DFT results

crystal & system & functional & remark & isotropic component of the ⁶⁹Ga hyperfine coupling tensor [MHz] & gallium-69 principal hyperfine value of least magnitude [MHz] & principal value of A(⁶⁹Ga) with the second-largest magnitude [MHz] & largest-magnitude principal value of the ⁶⁹Ga hyperfine tensor [MHz] \\
\hline
amorphous Ga-Zn oxide (Ga:Zn = 5:1) & Ga atom (neighbours O at 1.79, 1.84 and 1.90 Å; nearest metal Ga at 2.66 Å; 2.11 Å from the defect) with the most spin in its sphere at an O vacancy (charge +1; the missing O was bonded to 3 Ga; nearest metals Ga at 1.9 Å, Ga at 2.1 Å, Ga at 2.4 Å, Ga at 2.4 Å and Ga at 3.2 Å) & LAK on r²SCAN geometries & not checked against measurements; a learned potential made the glass; the isotropic part lacks core polarization; this form is never the stable one in HSE06 & 1081 & 1011 & 1014 & 1219 \\
low-density amorphous InGaZnO$_{4}$ (5.24 g/cm³) & Ga atom (neighbours O at 1.82, 1.85 and 1.89 Å; nearest metal Zn at 3.16 Å; 1.84 Å from the defect) with the most spin in its sphere at an O vacancy (charge +1; the missing O was bonded to 2 In, 1 Ga and 1 Zn; nearest metals Ga at 1.8 Å, Zn at 2.3 Å, In at 2.4 Å, In at 3.1 Å and Ga at 3.7 Å) & HSE06 on r²SCAN geometries & not checked against measurements; a learned potential made the glass; this method's Ga and In couplings were 30 to 70% too small in two measured radicals; the isotropic part lacks core polarization; this form is never the stable one in HSE06 & 2026 & 1961 & 1961 & 2155 \\